Calculated properties

## acetylacetone (enol) adsorbed on bare WC(0001), ending in W, associative (non-dissociative) adsorption at 1.14 nm⁻²
rev-vdW-DF2 results
remark: the same calculation in r2SCAN+rVV10 missed its lab check
adsorption energy (negative if bound): -2.73 eV

## F-precovered Mo(110) (10.7 F per nm²) with adsorbed MoO₂F₂, surface cell area 1.12 nm²
RPBE//rev-vdW-DF2 results
remark: the same calculation in rev-vdW-DF2 missed its lab check on clean surfaces; the layer rearranges into a higher form than its reference, and a lower one may exist; the layer has a lower arrangement that the search missed
adsorption energy E_ads (negative = bound): -1.30 eV

## CO adsorbed on bare diamond(100), with symmetric dimers (2×1), coverage 0.99 per nm², intact
rev-vdW-DF2//r²SCAN+rVV10 results
remark: the same calculation in r2SCAN+rVV10 missed its lab check
adsorption energy (negative if bound): -1.35 eV

## O2 adsorbed on fluorinated MgO(111), with 13.1 bridging F per nm², coverage 1.09 per nm², intact
HSE06-D3//r²SCAN+rVV10 results
remark: not checked against measurements
adsorption energy (negative if bound): -0.10 eV

## NO on C₂H₅-precovered Ru(0001) (4.9 C₂H₅/nm²), surface cell area 1.02 nm²
optB88-vdW//rev-vdW-DF2 results
remark: the same calculation in rev-vdW-DF2 missed its lab check on clean surfaces; the layer has a lower arrangement that the search missed; the search may have missed a lower arrangement of the layer
adsorption energy E_ads (negative = bound): -2.96 eV
change in E_ads with respect to the pristine surface (positive = less strongly bound): -0.17 eV

## CH4 adsorbed on bare ZrN(100), coverage 0.73 per nm², intact
rev-vdW-DF2 results
remark: the same calculation in r2SCAN+rVV10 missed its lab check; the program warned about an electronic state
adsorption energy (negative if bound): -0.22 eV

## Ti(OiPr)4 adsorbed on fluorinated rutile SnO2(110), with 4.7 terminal F and 4.7 bridging F per nm², associative (non-dissociative) adsorption at 0.58 nm⁻²
rev-vdW-DF2//r²SCAN+rVV10 results
remark: not checked against measurements; the gap nearly closes, so it's sensitive to the cell and method; depends on the slab's thickness
adsorption energy (negative if bound): -1.31 eV

## MeOH adsorbed on Si(100)-(2×1), with one Br on each dimer atom, coverage 0.85 per nm², intact
rev-vdW-DF2//r²SCAN+rVV10 results
remark: not checked against measurements
adsorption energy (negative if bound): -0.22 eV